We ran r²SCAN on orthorhombic Li4Zn(NH2)6 (C2221, no. 20) and found that its NLO coefficient d_powder is 0.98 pm/V, its maximum SHG coefficient d for parallel pump and harmonic polarizations is 1.34 pm/V and its Miller's delta is 0.199 pm/V.
We ran HSE on orthorhombic NiAlF5 (Immm, no. 71) and found that its clamped-ion dielectric permittivity ε(∞) is 2.09, its index of refraction is 1.45, its Δn is 0.035, its sub-gap reflectivity R is 0.033 and its electronic part of the polarisability (αel) is 5.05 Å³ per formula unit.